[DFT (PBEsol)] zinc-blende GeSi, Bi_{Si}, modeled as ordered, charge state q = +1 (remark: from a small supercell, whose images affect the defect strongly): d_Bi–Ge (4 nearest Ge) = 2.68 Å, radial force constant kr between Bi and each of its 4 nearest Ge neighbours = 6.7 eV/Å²